{"formula": "cyclo[C(C(C)(CH3))CHCHC(CH3)CHCH]_ad → cyclo[C(C(C)(CH3))CHCHC(CH2)CHCH]_ad + H_ad on the (0001) surface of Ru", "xc": "r²SCAN+rVV10//rev-vdW-DF2", "remark": "not checked against measurements", "ΔE_r (each adsorbed species calculated separately) [eV]": -0.40}
{"formula": "the reaction CH* + O* → OH* + C* on Mo(321)", "xc": "rev-vdW-DF2", "remark": "not checked against measurements", "ΔE_r (each adsorbed species calculated separately) [eV]": 0.60}